Within r²SCAN+rVV10 with PBEsol's Born charges and ε∞, anatase TiO2 with 6 Ge for Ti in 8 formula units (one quasi-random cell, stress-free, space group C2/m, the ideal anatase cell's axes a ≤ b, single domain at 0 K and fixed strain) (remark: this method missed its lab check) is found to have an orientationally averaged static dielectric constant of 14.2, a zero-frequency relative permittivity along a of 15.1, a static dielectric constant along b of 16.4 and a static relative permittivity along the c axis of 11.0.
The reaction Ni* + pyridine(g) → Ni(py)* (py = pyridine) at a top Ni atom (originally bonded to 5 Cl) on NiCl2(10-14) facet (periodic surface cell, 1.44 nm² in area) was studied in RPBE//r²SCAN+rVV10 (remark: not checked against measurements), where its energy change on ligand uptake equals -0.61 eV.
Within r²SCAN ΔSCF, an O atom (neighbours Ga at 1.87 Å (which has 4 O), In at 2.20 Å (5 O), In at 2.26 Å (3 O), In at 2.43 Å (6 O); 3.08 Å from the defect) at an O vacancy (charge 0; the missing O was bonded to 2 In and 1 Zn; nearest metals In at 1.3 Å, In at 2.2 Å, Zn at 2.8 Å, Ga at 3.2 Å and In at 3.5 Å) in amorphous phase of In-Ga-Zn-O with 3:1:1 cation stoichiometry (remark: not checked against measurements; a learned potential made the glass; includes a lasting rearrangement of the glass) is found to have a XPS chemical shift ΔE_b of the O 1s level relative to its mean in the defect-free film of 0.57 eV.
A Si-on-In substitution (Si(In)) in GaInO4Zn (No. 160) (ordered structure, +1 charge state, defect concentration 1×10²⁰ cm⁻³, electron-phonon scattering neglected) was studied in HSE06 (partly with r²SCAN force constants) + T-matrix and Boltzmann transport (remark: the same calculation in r2SCAN missed its lab check on dopants that give free carriers; the defect's scattering is probably a little low; the real, disordered material conducts heat much less well), where its average inverse phonon lifetime due to defects at 0.5 THz equals 0.014 ns⁻¹, its average inverse phonon lifetime due to defects at 1 THz equals 0.22 ns⁻¹, its average inverse phonon lifetime due to defects at 1.5 THz equals 1.2 ns⁻¹, its average inverse phonon lifetime due to defects at 2 THz equals 3.0 ns⁻¹, its average inverse phonon lifetime due to defects at 3 THz equals 51 ns⁻¹ and its average inverse phonon lifetime due to defects at 4 THz equals 83 ns⁻¹.
Within optB88-vdW//rev-vdW-DF2, cyclo[CCHCHCHCHCH](ads) → cyclo[CCCHCHCHCH](ads) + H(ads) over Al-terminated RuAl (100) (remark: the same calculation in rev-vdW-DF2 missed its lab check) is found to have a transition-state energy relative to the adsorbed reactant of 1.32 eV.
an extra In atom in amorphous Al2O3 (charge +1, mean over cells) was studied in r²SCAN+rVV10 on r²SCAN geometries (remark: not checked against measurements; a learned potential made the glass; a lower path may be missing), where its E_m (10 Å, from lowest-energy site) equals 4.17 eV.
Within HSE06 on r²SCAN geometries, a Zn atom (bonded to 5 O at 1.99 to 2.21 Å) in amorphous In-Zn oxide (In:Zn = 1:5) (defect-free, quenched sample 1) (remark: such values missed their lab check; a learned potential made the glass; the sign means little, as η is near 1) is found to have a zinc-67 quadrupolar coupling C_Q of -11.9 MHz.
Within scalar-relativistic r²SCAN, the H–Pt pair (neutral atoms, isolated) (lowest-energy electronic solution found, classical scattering integral over the repulsive part of the pair potential, energy as E_CM) (remark: not checked against measurements) is found to have a momentum-transport cross section for collisions at 100 eV of 1.16 Å², a momentum-transport cross section for collisions at 300 eV of 0.593 Å², a momentum-transport cross section for collisions at 1000 eV of 0.233 Å² and a momentum-transport cross section for collisions at 3000 eV of 0.0860 Å².
Within ωB97M-V/SMD//B3LYP-D4 with no outer waters, [WOCl2(OH)(H2O)2] dissolved in water (spin doublet, distorted octahedral coordination) is found to have a spin population on W of 0.95.
An O atom (in a molecule with no bond to the surface; bonded to S; one of 2 alike) of intact adsorbed MeSO3H on amorphous SiO2 surface with Si-CH3 species at an areal density of 4.1 nm⁻² (areal coverage of 0.69 per square nanometer) was studied in PBEsol ΔSCF on r²SCAN+rVV10 geometries (remark: not checked against measurements; one small patch, and a learned potential made the glass), where its ΔE_B(O 1s) vs. S-bound O in CH3SO3H(g) equals -1.76 eV.
Within rev-vdW-DF2//r²SCAN+rVV10, the reaction [C2H3O2]* + WCl5 → Cl* + [C2H3O2]WCl4* at a full inhibitor layer of acetic acid (bound by AcOH → C2H3O2* + ½ H2; 7.4 per nm²) on clean (110) surface of tungsten (1.48 nm² of surface per supercell) (remark: not checked against measurements; from a constrained structure, not a true saddle) is found to have a ΔE‡ relative to the separated reactants of 3.17 eV.
Pca2₁ ZrO2 with 6.25% Sc on cation sites, compensated by vacancies on 1.56% of O sites (-3% biaxial strain relative to the polar phase's (111) plane, lowest-energy orientation for this phase, one Zr30Sc2O63 SQS cell) was studied in r²SCAN+rVV10 (remark: not checked against measurements), where its pseudocubic lattice parameter, shortest axis equals 5.015 Å, its middle pseudocubic lattice parameter equals 5.047 Å and its largest of the three pseudocubic cell lengths equals 5.190 Å.
tetragonal (P42/nmc) Hf0.5Zr0.5O2 with Er on 6.25% of the cation sites and compensating vacancies on 1.56% of the O sites (clamped to the polar phase's (111) plane at -2% biaxial strain, in its own lowest orientation, one quasi-random Hf15Zr15Er2O63 cell) was studied in r²SCAN+rVV10 (remark: not checked against measurements; the tetragonal cell is distorted, and is tetragonal only on average), where its pseudocubic lattice parameter, shortest axis equals 5.078 Å, its middle pseudocubic lattice parameter equals 5.081 Å and its largest of the three pseudocubic cell lengths equals 5.193 Å.
Within DD-PBE0, nitrogen incorporated in place of oxygen in an amorphous Ga-Zn-O network (Ga-to-Zn ratio of 5 to 1) (on a threefold-coordinated O site with Ga neighbors at 1.83, 1.86 and 1.93 Å in the pristine host) (remark: a learned potential made the glass; not checked against measurements, and a related check on crystals missed; one site in one model; includes a lasting rearrangement of the glass) is found to have a (1+/1-) charge transition level below the CBM of 2.07 eV and a (1+/1-) charge transition level above the VBM of 2.62 eV.
substitutional defect Y_Mo in an unsupported 2H-MoS2 sheet one monolayer thick was studied in r²SCAN+rVV10+SOC (remark: such values missed their lab check), where its (1-/2-) charge transition level above the VBM equals 1.81 eV, its (1-/2-) charge transition level below the CBM equals -0.08 eV and its ε(-1/-2) − E_vac equals -4.31 eV.
CH2CH2CHC* → CHCH2CHC* + H* on Rh(211) was studied in optB88-vdW//rev-vdW-DF2 (remark: the same calculation in rev-vdW-DF2 missed its lab check), where its transition-state energy relative to the adsorbed reactant equals 0.50 eV.
Within r²SCAN on HSE06 geometries, a N interstitial defect (N(i)) in 4H-CSi (4H polytype, charge 0, spin 1/2, about Cs symmetry, nucleus: N with 1 C at 1.37 Å and 2 Si at 1.69 to 1.71 Å, part of the defect, 1.37 Å from the atom with the most spin) (remark: in a test radical the isotropic part was over 25% off the all-electron value) is found to have a ¹⁴N Fermi contact hyperfine constant of 2.47 MHz and a ¹⁴N anisotropic hyperfine constant b (A∥ = a + 2b) of 4.32 MHz.
Within rev-vdW-DF2, SiH3N(CH3)2* → N(CH3)2* + SiH3* on Mo(321) (remark: it probably has a faster way to split) is found to have a d_TS(N-Si), breaking bond of 2.42 Å, an abs(ν_imag) at the TS, rigid slab of 195 cm⁻¹, a Bader charge on the adsorbate in the transition state (net) of -0.90 e and a ZPE correction to the forward barrier of -0.06 eV.
Interstitial Cr in B-Ta2O5 (C2/c) was studied in HSE06 hybrid DFT, where its shortest Cr–O separation, defect charge +6 equals 1.62 Å, its shortest Cr–O separation, defect charge +5 equals 1.65 Å, its shortest Cr–O separation, defect charge +4 equals 1.76 Å, its shortest Cr–O separation, defect charge +3 equals 1.93 Å, its shortest Cr–O separation, defect charge +2 equals 1.95 Å and its shortest Cr–O separation, defect charge 0 equals 1.96 Å.
TiN(111)/m-HfO2(001)/TiN(111) stack with an interstitial H (at a distance of 8.2 Å from the surface atomic plane of the electrode at interface 1, within monoclinic HfO2, areal concentration 6.3×10¹³ cm⁻²) was studied in r2SCAN meta-GGA (remark: one site in one model), where its change in the electrode's Bader electron count caused by the defect equals -0.01, its H–Hf bond length, the shortest bond of the H atom equals 1.94 Å and its Bader charge on H equals -0.54 e.
the Ne–Ge pair (neutral atoms, isolated) (stationary Ge atom bombarded by Ne at the stated lab energy, classical treatment, repulsive wall only, lowest state found) was studied in scalar-relativistic r²SCAN (remark: not checked against measurements), where its nuclear stopping power per unit atomic number density at 128 eV equals 118 eV Å², its nuclear stopping power per unit atomic number density at 383 eV equals 212 eV Å², its nuclear stopping power per unit atomic number density at 1278 eV equals 334 eV Å² and its nuclear stopping power per unit atomic number density at 3834 eV equals 454 eV Å².
The reaction [C4H10O3Si]H* + MoO2Cl2 → [C4H10O3Si]MoOCl2(OH)* at a full inhibitor layer of butyltrihydroxysilane (bound by Si(nBu)(OH)3 → SiC4H11O3* + ½ H2; 5.6 per nm²), less one molecule per cell, on bare TiN(100) (1.78 nm² cell) was studied in r²SCAN+rVV10 (remark: not checked against measurements; the top may be a constrained point on the way into the layer), where its ΔE‡ relative to the separated reactants equals -0.58 eV.
the binding of C2H2O4 to [MoO2(C2O4)(H2O)2] in water to give [MoO2(C2HO4)2(H2O)2] (ligand, in any protonation state: oxalate) was studied in LC-ωPBE-D3(BJ)/SMD//B3LYP-D4 with no outer waters (remark: not checked against measurements, and ωB97M-V/SMD's mean absolute error on binding constants is 8.1 log units), where its log10(K_eq) at T = 25 °C equals -4.6.
A N-on-O substitution (N(O)) in zircon (O4SiZr) (charge 0, spin 1/2, about Cs symmetry, nucleus: Zr with 7 O at 2.13 to 2.33 Å and 1 N at 2.28 Å, 2.28 Å from the atom with the most spin) was studied in PBEsol on HSE06 geometries (remark: the isotropic part is numerically unsure by about 3 MHz; the isotropic part lacks core polarization), where its ⁹¹Zr isotropic hyperfine coupling constant equals 8.60 MHz.